Within r2SCAN+rVV10, a disordered solid solution of Ge₀.₆₃₃Ru₀.₃₆₇Te (R3m) (remark: The cell didn't keep the structure that is given, since its atoms moved up to 1.5 Å from their sites, so its values are those of a distorted form) is found to have an avg. interatomic distance for bonded Ge–Te pairs of 3.06 angstrom and an avg. interatomic distance for bonded Ru–Te pairs of 2.81 angstrom. A disordered solid solution of Sn₀.₈₇₅Rh₀.₁₂₅S (Pnma) was studied in r2SCAN+rVV10 (remark: The cell didn't keep the structure that is given, since its atoms moved up to 1.4 Å from their sites, so its values are those of a distorted form), where its avg. interatomic distance for bonded Sn–S pairs equals 2.63 angstrom and its avg. interatomic distance for bonded Rh–S pairs equals 2.40 angstrom. A disordered solid solution of Ga₁.₅Y₀.₅O₃ (C2/m) was studied in DFT (r2SCAN) (remark: The cell didn't keep the structure that is given, since its atoms lie 0.33 Å (rms) from their sites, so its values are those of a distorted form), where its avg. interatomic distance for bonded Ga–O pairs equals 1.97 angstrom and its avg. interatomic distance for bonded Y–O pairs equals 2.23 angstrom. A disordered solid solution of Mg₀.₆₃₃Pt₀.₃₆₇S (Fm3̄m) was studied in DFT (r2SCAN) (remark: The cell didn't keep the structure that is given, since its atoms moved up to 2.1 Å from their sites and it was strained by 6%, so its values are those of a distorted form), where its avg. interatomic distance for bonded Mg–S pairs equals 2.90 angstrom and its avg. interatomic distance for bonded Pt–S pairs equals 2.71 angstrom. Within r2SCAN+rVV10, a disordered solid solution of Pb₀.₇₅Fe₀.₂₅S (Fm3̄m) (remark: The cell didn't keep the structure that is given, since its atoms lie 0.40 Å (rms) from their sites and it was strained by 4%, so its values are those of a distorted form) is found to have an avg. interatomic distance for bonded Pb–S pairs of 2.98 angstrom and an avg. interatomic distance for bonded Fe–S pairs of 2.81 angstrom. Within DFT (r2SCAN), a disordered solid solution of SrHf₀.₂₅Zr₀.₇₅O₃ (I4/mcm) (remark: The cell didn't keep the structure that is given, since the atoms of one kind of site moved 0.36 Å together, so its values are those of a distorted form) is found to have an avg. interatomic distance for bonded Hf–O pairs of 2.08 angstrom and an avg. interatomic distance for bonded Zr–O pairs of 2.10 angstrom. Within r2SCAN+U, a disordered solid solution of Ni₀.₆₆₇Cu₀.₃₃₃Nb₂O₆ (Pbcn) (remark: The cell didn't keep the structure that is given, since the atoms of one kind of site moved 0.08 Å together, so its values are those of a distorted form) is found to have an avg. interatomic distance for bonded Ni–O pairs of 2.07 angstrom and an avg. interatomic distance for bonded Cu–O pairs of 2.07 angstrom. Within r2SCAN+rVV10, a random alloy of HfSe1.926O0.074 (P-3m1) (remark: The cell didn't keep the structure that is given, since its atoms moved up to 0.9 Å from their sites, so its values are those of a distorted form) is found to have an avg. interatomic distance for bonded Hf–Se pairs of 2.67 angstrom and an avg. interatomic distance for bonded Hf–O pairs of 2.10 angstrom. A disordered solid solution of SrZr₀.₃₇₅Sn₀.₆₂₅O₃ (I4/mcm) was studied in DFT (r2SCAN) (remark: The cell didn't keep the structure that is given, since the atoms of one kind of site moved 0.33 Å together, so its values are those of a distorted form), where its avg. interatomic distance for bonded Zr–O pairs equals 2.09 angstrom and its avg. interatomic distance for bonded Sn–O pairs equals 2.06 angstrom. A disordered solid solution of Al₁.₂₅Y₀.₇₅O₃ (R3̄c) was studied in DFT (r2SCAN) (remark: The cell didn't keep the structure that is given, since its atoms moved up to 1.3 Å from their sites, so its values are those of a distorted form), where its avg. interatomic distance for bonded Al–O pairs equals 2.07 angstrom and its avg. interatomic distance for bonded Y–O pairs equals 2.40 angstrom. A random alloy of Zn0.933Sn0.067S (F-43m) was studied in DFT (r2SCAN) (remark: The cell didn't keep the structure that is given, since its atoms moved up to 1.4 Å from their sites and the atoms of one kind of site moved 0.31 Å together, so its values are those of a distorted form), where its avg. interatomic distance for bonded Zn–S pairs equals 2.34 angstrom and its avg. interatomic distance for bonded Sn–S pairs equals 2.74 angstrom. A disordered solid solution of Sr₀.₃₈₁Ba₀.₆₁₉TiO₃ (Pm3̄m) was studied in DFT (r2SCAN) (remark: The cell didn't keep the structure that is given, since the atoms of one kind of site moved 0.11 Å together, so its values are those of a distorted form), where its avg. interatomic distance for bonded Sr–O pairs equals 2.79 angstrom and its avg. interatomic distance for bonded Ba–O pairs equals 2.83 angstrom. Within DFT (r2SCAN), a disordered solid solution of Re₀.₇₅Hf₀.₂₅ (P6₃/mmc) (remark: The cell didn't keep the structure that is given, since the atoms of one kind of site moved 0.42 Å together, its atoms lie 0.40 Å (rms) from their sites and it was strained by 11%, so its values are those of a distorted form) is found to have a mean length of the rhenium–rhenium bonds in this structure of 2.88 angstrom, an avg. interatomic distance for bonded Re–Hf pairs of 2.90 angstrom and a mean length of the hafnium–hafnium bonds in this structure of 2.97 angstrom. A disordered solid solution of Au₀.₄₉₂Al₀.₅₀₈ (Fm3̄m) was studied in DFT (r2SCAN) (remark: The cell didn't keep the structure that is given, since its atoms moved up to 2.1 Å from their sites and it was strained by 7%, so its values are those of a distorted form), where its mean length of the gold–gold bonds in this structure equals 3.29 angstrom, its avg. interatomic distance for bonded Au–Al pairs equals 2.91 angstrom and its mean length of the aluminum–aluminum bonds in this structure equals 3.26 angstrom.